DFT results

1. Sc2HfIr2 (P-3m1): DFT-HSE06 ΔHf -1.00 eV per atom
2. LaSi2Al2 (I4/mmm): DFT-HSE06 (remark: doubtful: it includes the strain energy of another functional's geometry) ΔHf -0.41 eV per atom